HSE06 ΔSCF run on epitaxial In0.5Ga0.5As on InP(001) with no misfit strain relaxation, mean line of the regular In atoms inside the In0.5Ga0.5As in a stack (remark: one small model of the interface; the alloy is an ordered stand-in) finished: offset of the In0.5Ga0.5As-VBM-referenced In 3d binding energy from the vacuum-referenced value for InCl3 vapor = -9.50 eV